Computed values

DFT (PBEsol) gives rhombohedral GaLuO₃ (R3) (at the lattice parameters of GaScO₃) (remark: doubtful) a mean distance from the Lu site to its 6 nearest neighbours of 2.186 Å.